crystal  system  theory  Cl-Zr separation at the saddle point (bond formed in the reaction) [Å]  H-F separation at the saddle point (bond formed in the reaction) [Å]  hydrogen-chlorine distance in the transition-state geometry, for the bond that breaks [Å]  fluorine-zirconium distance in the transition-state geometry, for the bond that breaks [Å]  lower bound on the imaginary frequency of the transition state [1/cm]
β-ZrF4(-111) slab  ligand transfer F* + HCl → Cl* + HF, which hands Cl to a top Zr atom (originally bonded to 6 F), lateral cell area of 1.80 nm²  r2SCAN+rVV10  2.68  1.25  1.46  2.08  330